At the HSE06 ΔSCF on r²SCAN geometries level, indium-site molybdenum neighboring oxygen-site nitrogen in c-indium oxide (charge +2, on the In site with 6 O at 2.13 to 2.23 Å, atom: Mo with 1 N at 1.75 Å and 5 O at 1.90 to 2.35 Å, part of the defect) (remark: such values missed their lab check, which had only other elements) shows a core-level Mo 3d binding-energy shift (relative to Mo on In's site at charge +3) of -1.45 eV.
At the r²SCAN ΔSCF level, F on S's site next to O on S's site in 2H-MoS2 in P63/mmc (2H polytype, at the measured lattice, charge -1, atom: Mo with 1 O at 2.06 Å, 1 F at 2.14 Å and 4 S at 2.38 to 2.41 Å, 2.1 Å from the defect) (remark: such values missed their lab check, which had only other elements; less sure, as charge may have moved towards the hole) shows a core-level Mo 3d binding-energy shift (relative to the perfect crystal) of -0.20 eV and a final-state (screening) part of the Mo 3d shift (relative to the perfect crystal) of -0.15 eV.